Within r2SCAN with spin–orbit coupling, electrons in SrAgAsO4 (Cmcm) is found to have a 600 K Seebeck coefficient when doped to 1e+18 carriers per cubic centimeter of -462 μV K⁻¹, a 600 K Seebeck coefficient when doped to 1e+19 carriers per cubic centimeter of -268 μV K⁻¹ and a 600 K Seebeck coefficient when doped to 1e+20 carriers per cubic centimeter of -103 μV K⁻¹.
Within HSE06 hybrid DFT, holes in DyNiBi (F-43m) is found to have a 600 K Seebeck coefficient when doped to 1e+18 carriers per cubic centimeter of 110 μV K⁻¹, a 600 K Seebeck coefficient when doped to 1e+19 carriers per cubic centimeter of 256 μV K⁻¹, a 600 K Seebeck coefficient when doped to 1e+20 carriers per cubic centimeter of 144 μV K⁻¹ and a 600 K Seebeck coefficient when doped to 1e+21 carriers per cubic centimeter of 42 μV K⁻¹.
Negative charge carriers (e⁻) in BiMg2GaO6 (R3, no. 146) was studied in HSE06 with spin–orbit coupling, where its 600 K Seebeck coefficient when doped to 1e+18 carriers per cubic centimeter equals -458 μV K⁻¹, its 600 K Seebeck coefficient when doped to 1e+19 carriers per cubic centimeter equals -264 μV K⁻¹ and its 600 K Seebeck coefficient when doped to 1e+20 carriers per cubic centimeter equals -102 μV K⁻¹.
Within HSE06 with spin–orbit coupling, holes in CaAl2Ge2 (P-3m1) is found to have a 600 K Seebeck coefficient when doped to 1e+18 carriers per cubic centimeter of -73 μV K⁻¹, a 600 K Seebeck coefficient when doped to 1e+19 carriers per cubic centimeter of -67 μV K⁻¹, a 600 K Seebeck coefficient when doped to 1e+20 carriers per cubic centimeter of 13 μV K⁻¹ and a 600 K Seebeck coefficient when doped to 1e+21 carriers per cubic centimeter of 49 μV K⁻¹.
Negative charge carriers (e⁻) in tin niobate (R3, no. 146) was studied in HSE06 with spin–orbit coupling (remark: The electrons are so heavy that they may hop rather than move in bands, which the calculation assumes), where its 600 K Seebeck coefficient when doped to 1e+18 carriers per cubic centimeter equals -754 μV K⁻¹, its 600 K Seebeck coefficient when doped to 1e+19 carriers per cubic centimeter equals -555 μV K⁻¹, its 600 K Seebeck coefficient when doped to 1e+20 carriers per cubic centimeter equals -356 μV K⁻¹ and its 600 K Seebeck coefficient when doped to 1e+21 carriers per cubic centimeter equals -145 μV K⁻¹.
Within HSE06 with spin–orbit coupling, electrons in NaIO3 (Pnma) is found to have a 600 K Seebeck coefficient when doped to 1e+18 carriers per cubic centimeter of -693 μV K⁻¹, a 600 K Seebeck coefficient when doped to 1e+19 carriers per cubic centimeter of -495 μV K⁻¹, a 600 K Seebeck coefficient when doped to 1e+20 carriers per cubic centimeter of -300 μV K⁻¹ and a 600 K Seebeck coefficient when doped to 1e+21 carriers per cubic centimeter of -124 μV K⁻¹.
Negative charge carriers (e⁻) in InPSe3S (P1, no. 1) was studied in HSE06 with spin–orbit coupling, where its 600 K Seebeck coefficient when doped to 1e+18 carriers per cubic centimeter equals -580 μV K⁻¹, its 600 K Seebeck coefficient when doped to 1e+19 carriers per cubic centimeter equals -383 μV K⁻¹, its 600 K Seebeck coefficient when doped to 1e+20 carriers per cubic centimeter equals -198 μV K⁻¹ and its 600 K Seebeck coefficient when doped to 1e+21 carriers per cubic centimeter equals -80 μV K⁻¹.
Hole transport in Li(NH3)B3H8 (Cc, no. 9) was studied in HSE06 with spin–orbit coupling (remark: The holes are so heavy that they may hop rather than move in bands, which the calculation assumes), where its 600 K Seebeck coefficient when doped to 1e+18 carriers per cubic centimeter equals 800 μV K⁻¹, its 600 K Seebeck coefficient when doped to 1e+19 carriers per cubic centimeter equals 602 μV K⁻¹, its 600 K Seebeck coefficient when doped to 1e+20 carriers per cubic centimeter equals 403 μV K⁻¹ and its 600 K Seebeck coefficient when doped to 1e+21 carriers per cubic centimeter equals 202 μV K⁻¹.